Crystal	Symmetry	experiment	Theory	Result
RbAlO<sub>2</sub> (rubidium aluminate)	#227	-	HSE06 hybrid DFT	computed min. direct gap 5.09 eV
β-Zn2P2O7	C2/m	-	r2SCAN meta-GGA	computed min. direct gap 5.14 eV
cotunnite hafnium(IV) oxide	-	HfO2 (amorphous): band gap = 5.7 eV (electron energy loss spectroscopy); HfO2 (phase not stated): smallest direct gap = 5.9 eV	HSE06 hybrid DFT	computed min. direct gap 4.98 eV; computed band gap in the presence of spin-orbit coupling 4.92 eV
In<sub>5</sub>P<sub>3</sub>Te<sub>3</sub>	#7	-	HSE06 hybrid DFT	computed min. direct gap 0.61 eV; computed band gap in the presence of spin-orbit coupling 0.53 eV
CdBeSe<sub>2</sub> (cadmium beryllium selenide)	#33	-	HSE06 hybrid DFT	computed min. direct gap 2.87 eV
ZrLaSbO<sub>6</sub>	#149	-	HSE06 hybrid DFT	computed min. direct gap 5.06 eV; computed band gap in the presence of spin-orbit coupling 5.05 eV
ordered Bi<sub>2</sub>Te<sub>1.5</sub>Se<sub>1.5</sub>	#160	-	HSE06 hybrid DFT	computed min. direct gap 0.68 eV; computed band gap in the presence of spin-orbit coupling 0.11 eV
GaAl<sub>2</sub>As<sub>3</sub> (gallium aluminum arsenide)	#9	-	HSE06 hybrid DFT	computed min. direct gap 2.32 eV; computed band gap in the presence of spin-orbit coupling 1.98 eV; theoretical density 4.20 g cm⁻³; decomposition energy ΔE<sub>d</sub> (compound minus competing phases) 3 meV/atom
Ni<sub>2</sub>Fe<sub>3</sub>NbP<sub>6</sub>O<sub>24</sub>	#146	-	r2SCAN+U	computed min. direct gap 2.91 eV; computed band gap in the presence of spin-orbit coupling 2.91 eV
Mg2Si2As3P	C2	-	HSE06 hybrid DFT	computed min. direct gap 1.84 eV; computed band gap in the presence of spin-orbit coupling 1.80 eV; theoretical density 3.29 g cm⁻³; decomposition energy ΔE<sub>d</sub> (compound minus competing phases) 3 meV/atom
BaMnF<sub>5</sub> (barium manganese fluoride)	#19	-	HSE06 hybrid DFT	computed min. direct gap 3.76 eV; computed band gap in the presence of spin-orbit coupling 3.75 eV
pyrochlore gadolinium titanate	-	band gap = 3.5 eV (cubic pyrochlore)	HSE06 hybrid DFT	computed min. direct gap 4.49 eV; computed band gap in the presence of spin-orbit coupling 4.42 eV